crystal & space group & case & theory & remark & result \\
\hline
Sn2TiO4 & P4_2/mbc & electrons & r²SCAN + SOC & The undoped crystal's own electrons and holes change the coefficient by 10 μV/K or more up to 10¹⁸ per cm³ at 900 K, and the second set's often at heavier doping and lower temperature too. Those values hang on the gap, and on giving electrons and holes the same relaxation time. r2SCAN usually makes a gap too narrow & thermoelectric power at 300 K and a carrier density of 1e+18 cm⁻³ -589 uV/K; thermoelectric power at 300 K and a carrier density of 1e+19 cm⁻³ -393 uV/K; thermoelectric power at 300 K and a carrier density of 1e+20 cm⁻³ -215 uV/K; thermoelectric power at 300 K and a carrier density of 1e+21 cm⁻³ -97 uV/K \\
SrOHI & Pnma & electrons & HSE06 + SOC & - & peak τ-scaled power factor σS²/τ at 300 K 2.3 ×10¹⁰ W/(m K² s); peak τ-scaled power factor σS²/τ at 600 K 6.3 ×10¹⁰ W/(m K² s); peak τ-scaled power factor σS²/τ at 900 K 16 ×10¹⁰ W/(m K² s) \\
Cd2P3Cl & C2/c & - & r2SCAN & - & electron Fröhlich parameter αe 0.951; polaron binding energy for electrons 18 meV; electron polaron effective mass 0.43 m_0; Frohlich coupling strength for holes 1.13; polaronic binding energy of a hole 21 meV; hole-polaron mass m_pol 0.62 m_0 \\
Ag2SbF8 & C2/m & - & r²SCAN+rVV10 & has imaginary modes; may be too low, without LO-TO splitting & maximum phonon wavenumber 663 cm⁻¹ \\